Q: What does HSE06 give for a complex of a Si atom occupying a Ga lattice site and the Ga vacancy in AsGa (charge 0, spin 1, about C1 symmetry, nucleus: As with 3 Ga at 2.43 to 2.46 Å, 3.66 Å from the atom with the most spin) (remark: the ground state is unsure; rough, as it's sensitive to the k-mesh)?
A: The arsenic-75 quadrupolar coupling constant CQ is -33.2 MHz and the EFG asymmetry parameter η is 0.32.